## InGaZnO4 quenched into the amorphous state at 3 K ps⁻¹, Zn atom (bonded to 4 O at 1.92 to 2.02 Å), defect-free, melt-quenched sample 3
DFT-r2SCAN results
remark: such values missed their lab check; a learned potential made the glass
⁶⁷Zn C_Q: 25.6 MHz
η (EFG): 0.46